Simulation summary

ordered Sn₀.₁₂₅Si₀.₈₇₅C (space group Cm) was studied in GFN1-xTB (tight binding), where its electron effective mass m* equals 0.60 m_e.